Calculations on Br2CoO2Sr2 (I4/mmm, tetragonal) with PBE+D3(BJ) yield a total magnetic moment per atom of 0.34 Bohr magnetons per atom.